Cd1 Mg2 Se6 Zn3 [P3m1, no. 156] | TASK | calculated smallest direct gap 2.904 eV
Cs4Pt2S2TeSe [Cm], at 2 GPa | r2SCAN+D3(BJ)-ATM | calculated smallest direct gap 1.552 eV
C1 N2 O2 Y2 [P$\bar{3}$m1, no. 164] | DD-PBE0 | calculated smallest direct gap 6.049 eV
Bi1 Ge1 O5 Sb1 [Cm, no. 8], uniaxial [001] strain of +2.4%, laterally clamped | r2SCAN0 | calculated smallest direct gap 4.763 eV | energy relative to the unstrained cell 3.291 meV/atom | uniaxial stress, positive in tension 2.947 GPa